First-principles data

Formula & System & Method & Remark & log10 of the Cu(111)/Si3N4 uptake rate ratio at 150 °C & log10 of the Cu(111)/Si3N4 uptake rate ratio at 250 °C & log10 of the Cu(111)/Si3N4 uptake rate ratio at 350 °C \\
\hline
bare Cu(111) vs. amorphous Si3N4 (4.3 nm⁻² NH2, 4.3 nm⁻² NH) & initial uptake of tetrakis(tert-butoxo)hafnium after the inhibitor acetic acid (100 Pa; a layer with a one-molecule gap in each cell wherever it stays), P_prec = 10 Pa & transition-state theory on r2SCAN+rVV10 (no better than guessing on published processes) & this method missed its lab check on sticking probabilities; first steps on ideal surfaces, not a film's selectivity; one patch of a glass that a learned potential made; the slab has a lower form; this approach missed its lab check on selectivity; uptake on Cu(111) is rough & 2.4 & 2.4 & 2.4 \\